When Pb4CdSTe4 (R-3m) ((0001) biaxial strain, ε = -1.6%) is calculated with HSE06, the lowest zone-center optical phonon frequency (negative if imaginary) is 26.63 cm^-1.

We ran MACE-MPA-0 (machine-learned potential) on WTiSiC3 (P3m1) and found that its lowest zone-center optical phonon frequency (negative if imaginary) is 82.49 cm^-1.

We ran HISS on Sc3CoNi2 (P4/mmm) and found that its DOS within ~0.4 eV of E_F is 0.367 states/eV per atom, its spin polarisation near the Fermi level is 40.32 % and its highest spin magnetic moment among all atomic sites is 1.594 μ_B.

When K2MgCl2I2 (I4/mmm) is calculated with r2SCAN, the electron band mass is 0.44 m0.

We ran r2SCAN on LaTiNiAs2 (I-4m2) (on the lattice of SrTiNiAs2) and found that its calculated energy band gap is 0.00 eV.

When Sn6STe5 (P-3m1) (-3% biaxial strain in the (10-10) plane) is calculated with PET-OMat-S (machine-learned potential) (remark: without LO-TO splitting), the highest Γ-point phonon frequency is 184 cm^-1.

When BiCrF6 (R-3) is calculated with HSE06 (remark: doubtful: it relaxed to a cell whose proportions differ from the given one's by over 8%), the average volume per atom is 16.8 Å^3/atom.

When GeBi4Te7 (P-3m1) (-2.4% axial strain along [11-20] at fixed cross-section) is calculated with rVV10, the lowest zone-center optical phonon frequency (negative if imaginary) is 11.27 cm^-1.

We ran Hartree-Fock+SOC on MgHgTe2 (P-4m2) and found that its average volume per atom is 36.6 Å^3/atom.

We ran HSE06 on TaZnSi2 (P4/mmm) and found that its calculated energy band gap is 0.00 eV.

We ran PBEsol on Be2MgCdSe4 (I-4) (remark: doubtful: two programs disagree under PBEsol) and found that its hole effective mass m_h* harmonically averaged over directions is 0.536 m0.

We ran PBEsol on Sn4SSeTe2 (R3m) (remark: without LO-TO splitting) and found that its highest Γ-point phonon frequency is 190 cm^-1.

We ran PET-OMAD-S (machine-learned potential) on Cs2ScAlTe4 (C2) and found that its bulk elastic modulus is 12 GPa.

We ran r2SCAN on TiNbRh4Al2 (Pmm2) and found that its average volume per atom is 14.7 Å^3/atom.

When Ag3VTe4 (P-43m) ((110) biaxial strain, ε = -2%) is calculated with r2SCAN, the average volume per atom is 32.2 Å^3/atom.

When RbCsHgTe (F-43m) is calculated with r2SCAN+D3(BJ), the hole effective mass m_h* harmonically averaged over directions is 0.910 m0.

When Mg2ZnO3 (P-6m2) ((0001) biaxial strain, ε = +1%) is calculated with PBEsol, the average volume per atom is 11.3 Å^3/atom.

We ran PET-OMat-S (machine-learned potential) on La2TaNb3Au4 (C222) (in the La2TaNb3Ir4 lattice) (remark: without LO-TO splitting) and found that its highest Γ-point phonon frequency is 245 cm^-1.

We ran SCAN+rVV10 on Ba2PdGe (Amm2) and found that its DOS within ~0.2 eV of E_F is 0.467 states/eV per atom and its average band velocity magnitude at E_F is 3.377 10⁵ m/s.

When Zn2SiGeSe6 (R3) (+1.5% uniaxial strain along [0001]) is calculated with LDA, the strain energy is 0.454 meV/atom and the uniaxial stress (tension positive) is 0.447 GPa.

When NaYIn2Br6 (R3) is calculated with PBEsol, the bulk elastic modulus is 16 GPa.

We ran DD-RSH-CAM on GeSiC2 (P-6m2) (at 4.5 GPa) and found that its calculated energy band gap is 1.84 eV.

When Hf2InN (R-3m) is calculated with rev-vdW-DF2, the lowest zone-center optical phonon frequency (negative if imaginary) is 82.44 cm^-1.

We ran HISS on Ni2MnCu (C2/c) (remark: not the ground state) and found that its magnetic moment is 1.59 μB per atom.